NbSnS4, sheet
functional: r2SCAN
work function Φ: 5.73 eV

trigonal KZnLaH₆ [P3m1], shear strain of +1.5% between the [0001] and [11̄00] directions
functional: PBEsol
lowest zone-centre optic mode frequency (negative when imaginary): 116.6 cm^-1
⟨ε∞⟩: 6.946